DFT results

formula & case & functional & remark & result \\
\hline
MgO in the B1 (NaCl) phase & (111) epitaxial film at a biaxial misfit strain of +2%, R-3m phase & r²SCAN+rVV10 & not checked against measurements & elastic strain energy relative to the stress-free state 18.9 meV per formula unit; mean in-plane stress σ$_{∥}$ (tension positive) 7.9 GPa \\
rutile-type TiO$_{2}$ with 1 Si substituted for Ti per 8 formula units & (101) layer lattice-matched to SnO$_{2}$ by in-plane strain, P1 symmetry & GGA-PBEsol & not checked against measurements & elastic strain energy relative to the stress-free state 129.3 meV per formula unit; mean in-plane stress σ$_{∥}$ (tension positive) 9.1 GPa; in-plane film strain due to the basal lattice mismatch (positive if tensile) 4.80 %; c-parameter misfit strain imposed on the film plane (+ tensile, − compressive) 10.23 % \\
SrZrO$_{3}$ perovskite & (110) epitaxial film at a biaxial misfit strain of 0%, P-1 phase & r²SCAN+rVV10 & not checked against measurements & elastic strain energy relative to the stress-free state 0.6 meV per formula unit; mean in-plane stress σ$_{∥}$ (tension positive) -0.1 GPa \\
perovskite cell of 4 SrTiO$_{3}$ units with co-substitution of 1 Sr by La and 1 Ti by Al & most stable configuration found, (001)-oriented film pseudomorphic on LaNiO$_{3}$, P2 symmetry & DFT-LDA & not checked against measurements; for one orientation of the dopants & elastic strain energy relative to the stress-free state 22.3 meV per formula unit; mean in-plane stress σ$_{∥}$ (tension positive) -4.9 GPa; biaxial epitaxial strain η (negative = compressive, positive = tensile) -1.74 % \\
perovskite cell of 4 SrTiO$_{3}$ units with co-substitution of 1 Sr by La and 1 Ti by Al & most stable configuration found, (111)-oriented film pseudomorphic on SrRuO$_{3}$, P1 symmetry & GGA-PBEsol & not checked against measurements; for one orientation of the dopants & elastic strain energy relative to the stress-free state 13.3 meV per formula unit; mean in-plane stress σ$_{∥}$ (tension positive) 3.5 GPa; biaxial epitaxial strain η (negative = compressive, positive = tensile) 1.04 % \\
perovskite SrTiO$_{3}$:Ba (4 Ba_Sr per 8 f.u.) & one quasi-random cell, (001) film at -3% biaxial strain, space group P42mc & DFT-LDA & not checked against measurements; for one orientation of the dopants & elastic strain energy relative to the stress-free state 103.1 meV per formula unit; mean in-plane stress σ$_{∥}$ (tension positive) -9.5 GPa \\
RP-phase Sr$_{3}$Zr$_{2}$O$_{7}$ & (001) film at 0% biaxial strain, space group Cmc21 & r²SCAN+rVV10 & not checked against measurements & elastic strain energy relative to the stress-free state -0.1 meV per formula unit; mean in-plane stress σ$_{∥}$ (tension positive) 0.0 GPa \\
rutile-phase TiO$_{2}$ & (101) layer lattice-matched to MoO$_{2}$ by in-plane strain, P1 symmetry & DFT-LDA & not checked against measurements & elastic strain energy relative to the stress-free state 109.3 meV per formula unit; mean in-plane stress σ$_{∥}$ (tension positive) 11.7 GPa; in-plane film strain due to the basal lattice mismatch (positive if tensile) 5.77 %; c-parameter misfit strain imposed on the film plane (+ tensile, − compressive) -5.52 % \\
Al-substituted rutile TiO$_{2}$ (8-f.u. supercell, 2 Al_Ti, 1 oxygen vacancy) & (100) epilayer, +1% biaxial strain, most stable atomic arrangement identified, sp. gr. P1 & GGA-PBEsol & not checked against measurements & elastic strain energy relative to the stress-free state 5.3 meV per formula unit; mean in-plane stress σ$_{∥}$ (tension positive) 2.8 GPa \\
SrSnO$_{3}$ perovskite & (001) epitaxial film at a biaxial misfit strain of -3%, I4/mcm phase & DFT-LDA & not checked against measurements & elastic strain energy relative to the stress-free state 102.7 meV per formula unit; mean in-plane stress σ$_{∥}$ (tension positive) -6.3 GPa \\
perovskite SrTiO$_{3}$:Ba (1 Ba_Sr per 4 f.u.) & (001) film at -1% biaxial strain, space group Cmm2 & DFT-LDA & not checked against measurements; for one orientation of the dopants & elastic strain energy relative to the stress-free state 12.4 meV per formula unit; mean in-plane stress σ$_{∥}$ (tension positive) -3.4 GPa \\
Ruddlesden-Popper Sr2TiO4 & (001) film clamped to the lattice of SrVO3, space group I4/mmm & GGA-PBEsol & not checked against measurements & elastic strain energy relative to the stress-free state 43.2 meV per formula unit; mean in-plane stress σ$_{∥}$ (tension positive) -4.8 GPa; biaxial epitaxial strain η (negative = compressive, positive = tensile) -1.59 % \\